First-principles data

diamond cubic Si [Fd-3m], Al on Si's site next to N on Si's site, charge -1, spin 1/2, about Cs symmetry, nucleus: Si with 4 Si at 2.33 to 2.35 Å, 2.33 Å from the atom with the most spin by HSE06 (remark: the isotropic part lacks core polarization) → ²⁹Si isotropic hyperfine coupling constant 10.5 MHz, silicon-29 dipolar hyperfine coupling constant (A∥ − A_iso)/2 -0.99 MHz